compound, symmetry, case, theory, remark, decrease in the lattice contribution to the thermal conductivity at 300 K [%], 300 K thermal resistivity rise due to defects [m K/kW]
4H-SiC, P63mc, "V on Si's site, 4H polytype, quasi-cubic (k) Si site, charge +1, no free-carrier scattering, 1e20 defects/cm³, averaged over directions", HSE06 (partly with r2SCAN force constants) + T-matrix and Boltzmann transport, "the same calculation in r2SCAN missed its lab check on dopants that give free carriers; the defect's scattering is probably a little low; from a small supercell, whose images affect the defect strongly", 43, 1.6